First-principles data

## bare 4H-SiC(11-20), surface Si atom (bonded to 3 C, and to C and Zn of the adsorbate; 0.1 Å below the adsorbate-free surface's top heavy atom) beside reacted ZnEt2 (split into C2H5Zn (on C and Si) and C2H5 (on Si)), coverage 0.93 per nm²
r2SCAN+rVV10 results
remark: other products may be lower
length of the shortest silicon–carbon bond: 1.79 Å
longest Si-C bond distance: 1.93 Å
r(Si_surf–C_ads): 2.20 Å
r(Si_surf–Zn_ads): 2.55 Å